Computed values

compound & case & theory & remark & C-S distance at the transition state (a bond that the reaction breaks) [Å] & lower bound on the transition state's imaginary frequency [cm-1] & zero-point correction to the transition-state energy (relative to the separated reactants) [eV] \\
\hline
bare W(110) & reaction thiophene → C4H4S* (with its ring open), 1.13 nm² cell & r²SCAN+rVV10 & the saddle may be that of another motion & 1.85 & 63 & -0.05 \\